Q: What does PBEsol give for the (110) monoclinic Ta3Li2N5 surface (C2/m, #12) (7.7 Å film)?
A: The work function Φ is 3.05 eV.

Task: estimate the vdW-DF-cx result for tetragonal CoRh4Ir5 (P4/mmm, #123).
Answer: density of states within about 0.4 eV of the Fermi energy 1.236 states/eV per atom, spin polarisation of the electronic states near the Fermi level -2.46 % and largest single-site spin moment (m_max) 1.171 μ_B

Task: estimate the PBEsol result for tetragonal Ir2TiHfY4Si4 (I-42m, #121).
Answer: spin polarisation of the electronic states near the Fermi level -0.85 %

Task: estimate the r2SCAN result for the (110) tetragonal Zr4CN3 surface (P4/mmm, #123) (9.2 Å film).
Answer: work function Φ 2.28 eV

Q: What does optPBE-vdW give for Ru4IrNiAl6 (P4mm)?
A: The density of states within about 0.4 eV of the Fermi energy is 0.531 states/eV per atom.

Task: estimate the PET-MAD-S 1.6 (machine-learned potential) result for Ge2SeTe (Cm).
Answer: volume per atom 25.8 Å^3/atom

Q: What does LDA give for a neutral nitrogen vacancy (V_N) (site 4 of 6) in trigonal Al2Ga3InN6 (P3m1, #156) (36-atom cell) (remark: doubtful)?
A: The total spin moment per cell is 0.000 μ_B and the largest single-site spin moment (m_max) is 0.000 μ_B.

Q: What does r2SCAN give for the (010) orthorhombic AuScY2 surface (Imm2, #44) (12.7 Å film)?
A: The mean NN distance is 2.925 Å, the distance between the top and bottom atomic planes of the slab is 10.76 Å and the min. internuclear distance is 2.761 Å.